Relaxed structures from a DFT study of these cases:
- solid Mn(C9H9S)(CO)3; molecular crystal
- gaseous Mn(C9H9S)(CO)3

They can include metastable forms, forms that only their symmetry keeps from distorting, and reference structures, such as a clean host or a free molecule. Many lattices were held, and may come from another functional.

The crystal (Mn(C9H9S)(CO)3), relaxed in rev-vdW-DF2 with the lattice free:
{"group": "P2_1/m", "cell": {"a": 6.399, "b": 9.081, "c": 9.917, "beta": 97.19}, "sites": [["C", "2e", 0.0821, 0.75, 0.4678], ["C", "2e", 0.335, 0.25, 0.4876], ["C", "4f", 0.1356, 0.6016, 0.6864], ["C", "4f", 0.2681, 0.5498, 0.0939], ["C", "4f", 0.2757, 0.1087, 0.1334], ["C", "4f", 0.294, 0.1697, 0.2639], ["C", "4f", 0.3097, 0.1211, 0.404], ["H", "2e", 0.3595, 0.25, 0.5983], ["H", "4f", 0.1228, 0.6026, 0.1197], ["H", "4f", 0.2743, 0.5646, 0.9844], ["H", "4f", 0.3189, 0.0078, 0.4393], ["H", "4f", 0.4017, 0.61, 0.1495], ["Mn", "2e", 0.03, 0.25, 0.3791], ["O", "2e", 0.1576, 0.75, 0.3658], ["O", "4f", 0.2383, 0.5009, 0.7285], ["S", "2e", 0.2627, 0.25, 0.0181]]}

A free molecule (12 C, 9 H, 1 Mn, 3 O and 1 S atoms), relaxed in rev-vdW-DF2:
26
pbc="F F F"
H -2.076 2.085 -2.475
H -3.19 2.326 -1.111
H -2.943 0.697 -1.78
H 1.788 1.895 2.828
H 0.157 2.161 3.482
H 0.813 0.512 3.375
H 2.569 -0.978 -1.907
H 0.186 -0.171 -2.862
H 2.774 -0.299 0.689
O -2.458 -2.192 -1.03
O 0.15 -2.321 2.55
O 1.368 -4.038 -1.142
C -1.366 -1.921 -0.716
C 0.196 -1.998 1.428
C 0.934 -3.011 -0.788
S -1.317 1.991 1.031
C -1.309 1.417 -0.581
C 0.199 1.342 1.488
C -2.437 1.646 -1.531
C 0.764 1.488 2.862
C 1.813 -0.442 -1.337
C 0.539 -0.035 -1.844
C 1.918 -0.103 0.049
C -0.115 0.719 -0.793
C 0.744 0.677 0.385
Mn 0.299 -1.447 -0.27
